When AuZn2 [I4/mmm] is calculated with DFT-r2SCAN, the interband ε2 (0.5 eV) is 30, the interband ε2 (0.75 eV) is 39, the interband ε2 (1 eV) is 39, the interband ε2 (1.25 eV) is 43, the interband ε2 (1.5 eV) is 19 and the interband ε2 (2 eV) is 8.4.
Experiment gives Tb2O3 (C2/m) a density of 8.561 g/cm³ (monoclinic). We ran DFT-r2SCAN on monoclinic Tb2O3 [C2/m, no. 12] (remark: 4f levels left out) and found that its energy above hull is 23 meV/atom and its density is 8.70 g/cm³.
We ran DFT-r2SCAN on Ba2Zn3Ge [Fmmm] and found that its resistivity times mean free path along worst axis is 54.6 ×10⁻¹⁶ Ω m².
When orthorhombic Li2ZnI4 [Pnma, no. 62] is calculated with r2SCAN+rVV10, the mean Bader basin volume (Li) is 4.2 Å³, the mean Bader basin volume (Zn) is 15.4 Å³ and the mean Bader basin volume (I) is 48.3 Å³.
We ran DFT-r2SCAN on ZrAgAuIn [F-43m] and found that its colour CIELAB (L*) is 77, its colour CIELAB (a*) is -2, its colour CIELAB (b*) is -2 and its colour CIELAB (C*) is 3.
We ran r2SCAN+rVV10 on orthorhombic La4AsP2 [Cmcm, no. 63] and found that its electrons per atom (filled shells, La 5d) is 2.1, its electrons per atom (filled shells, La 4f) is 0.1, its band centre from the Fermi level (filled shells, La 4f) is -2.08 eV, its electrons per atom (filled shells, As 4s) is 1.5, its band centre from the Fermi level (filled shells, As 4s) is -10.54 eV and its electrons per atom (filled shells, As 4p) is 3.8.
When orthorhombic Na2TeO4 [Pbcn, no. 60] is calculated with DFT-HSE06, the theoretical least direct gap is 3.89 eV, the theoretical band gap with spin-orbit coupling is 3.90 eV and the theoretical least direct gap with spin-orbit coupling is 3.90 eV.
When Ca4Mg3Al [P4/mmm] is calculated with DFT-r2SCAN, the electrons per atom (filled shells, Al 3p) is 3.1 and the band centre from the Fermi level (filled shells, Al 3p) is -1.33 eV.
We ran DFT-r2SCAN on rhombohedral CoIrPt2 [R3m, no. 160] and found that its electrons per atom (filled shells, Co 3d) is 7.6, its band centre from the Fermi level (filled shells, Co 3d) is -2.87 eV, its electrons per atom (filled shells, Ir 5d) is 7.9, its band centre from the Fermi level (filled shells, Ir 5d) is -3.45 eV, its electrons per atom (filled shells, Pt 5d) is 9.0 and its band centre from the Fermi level (filled shells, Pt 5d) is -3.71 eV.
When monoclinic Sr2Pd3In2 [C2/m, no. 12] is calculated with DFT-r2SCAN, the interband ε2 (0.5 eV) is 58, the interband ε2 (0.75 eV) is 48, the interband ε2 (1 eV) is 34, the interband ε2 (1.25 eV) is 25, the interband ε2 (1.5 eV) is 16 and the interband ε2 (2 eV) is 9.5.
When monoclinic Ba2Y3Te6 [C2/m, no. 12] is calculated with r2SCAN+rVV10, the volume is 37.1 Å³/atom.
When orthorhombic TaNbRhPt [Pmmm, no. 47] is calculated with DFT-r2SCAN, the reflectance (450 nm) is 57 %, the reflectance (550 nm) is 62 %, the reflectance (633 nm) is 61 % and the reflectance (650 nm) is 60 %.
We ran DFT-r2SCAN on orthorhombic BaPtZn3 [Imma, no. 74] and found that its elastic constant (C44) is 11.4 GPa, its elastic constant (C55) is 69.2 GPa and its elastic constant (C66) is 16.3 GPa.
When tetragonal IrPd2Pt [P4mm, no. 99] is calculated with DFT-r2SCAN, the interband ε2 (0.5 eV) is 187, the interband ε2 (0.75 eV) is 114, the interband ε2 (1 eV) is 76, the interband ε2 (1.25 eV) is 49, the interband ε2 (1.5 eV) is 36 and the interband ε2 (2 eV) is 24.
We ran DFT-r2SCAN on orthorhombic Ba2AuZn [Amm2, no. 38] and found that its mean Bader basin volume (Ba) is 33.6 Å³, its mean Bader basin volume (Au) is 39.5 Å³ and its mean Bader basin volume (Zn) is 31.6 Å³.
When Ca2ScPd2 [P4/mbm] is calculated with DFT-r2SCAN, the resistivity times mean free path along worst axis is 23.0 ×10⁻¹⁶ Ω m².